First-principles data

formula; case; functional; remark; result
CH2N(a) → CH2(a) + N(a) on the Ru(0001) facet; -; harmonic transition-state theory on optB88-vdW//rev-vdW-DF2; the same calculation in rev-vdW-DF2 missed its lab check on barriers; "log10 of the forward rate constant in s⁻¹ (200 °C) -1.1; log10 of the forward rate constant in s⁻¹ (300 °C) 1.5; log10 of the forward rate constant in s⁻¹ (400 °C) 3.3; log10 of the backward rate constant in s⁻¹ (300 °C, per site at unit coverages) -2.4"
the reaction C6H6* + O* → cyclo[CCHCHCHCHCH]* + OH* on Mo(321); -; harmonic transition-state theory on RPBE//rev-vdW-DF2; -; "log10 of the forward rate constant in s⁻¹ (200 °C, per site at unit coverages) 1.5; log10 of the forward rate constant in s⁻¹ (300 °C, per site at unit coverages) 3.6; log10 of the forward rate constant in s⁻¹ (400 °C, per site at unit coverages) 5.0; log10 of the backward rate constant in s⁻¹ (300 °C, per site at unit coverages) 8.7"
the reaction AlCl* → Al* + Cl* on Al/Ni-terminated NiAl(110) precovered with 10.7 O per nm²; 0.94 nm² cell; harmonic transition-state theory on RPBE//rev-vdW-DF2; "the surface itself rearranges; only an estimate, as no saddle converged"; "log10 of the forward rate constant in s⁻¹ (200 °C) -5.8; log10 of the forward rate constant in s⁻¹ (300 °C) -2.5; log10 of the forward rate constant in s⁻¹ (400 °C) -0.2; log10 of the backward rate constant in s⁻¹ (300 °C, per site at unit coverages) 13.1"
the reaction Rh(CH2CHCH2)* + O* → Rh* + CH2CHCH2O* on Rh(111); -; harmonic transition-state theory on r2SCAN+rVV10//rev-vdW-DF2; "the same calculation in rev-vdW-DF2 missed its lab check on barriers; the saddle is only one stage's, and another may be higher; DFT didn't follow the whole path; the slab's lower magnetic state isn't used"; "log10 of the forward rate constant in s⁻¹ (200 °C, per site at unit coverages) -6.6; log10 of the forward rate constant in s⁻¹ (300 °C, per site at unit coverages) -3.3; log10 of the forward rate constant in s⁻¹ (400 °C, per site at unit coverages) -1.1; log10 of the backward rate constant in s⁻¹ (300 °C, per site at unit coverages) 5.3"
reaction Ir(MeCp)(chd)* → Ir(cyclo[CH2CHCHCHCHCH])(MeCp)* + H* on Ir(111) precovered with 3.7 NH per nm²; 1.61 nm² cell, chd: 1,3-cyclohexadiene; harmonic transition-state theory on rev-vdW-DF2; "this method missed its lab check on clean surfaces' barriers; the barrier may be too high, as the path starts above the reactants' lowest state; the layer rearranges into a higher form than its reference, and a lower one may exist; the search may have missed a lower arrangement of the layer; may be too fast, as any rise to the separated fragments isn't counted"; "log10 of the forward rate constant in s⁻¹ (200 °C) 0.6; log10 of the forward rate constant in s⁻¹ (300 °C) 2.7; log10 of the forward rate constant in s⁻¹ (400 °C) 4.2; log10 of the reaction probability per collision from the gas (300 °C, if the layer doesn't block it) -7.3"
transfer of one nitrogen atom from adsorbed MoNI to the Mo/N-terminated β-Mo2N(001) surface to leave adsorbed MoI; -; harmonic transition-state theory on rev-vdW-DF2; "this method missed its lab check on barriers; the barrier may be far too high, as the path may not begin at the reactant's lowest pose"; "log10 of the forward rate constant in s⁻¹ (200 °C) 0.5; log10 of the forward rate constant in s⁻¹ (300 °C) 2.6; log10 of the forward rate constant in s⁻¹ (400 °C) 4.2; log10 of the backward rate constant in s⁻¹ (300 °C, per site at unit coverages) 6.6"
the reaction SiI2N(C(CH3)(NCH3))(CH3)* → Me-amd* + SiI2* on Ru/Si-terminated CsCl-type RuSi(110); Me-amd: N,N'-dimethylacetamidinate; harmonic transition-state theory on rev-vdW-DF2; "this method missed its lab check on barriers; further bonds break past the saddle"; "log10 of the forward rate constant in s⁻¹ (200 °C) 7.8; log10 of the forward rate constant in s⁻¹ (300 °C) 8.6; log10 of the forward rate constant in s⁻¹ (400 °C) 9.2; log10 of the backward rate constant in s⁻¹ (300 °C, per site at unit coverages) 10.2"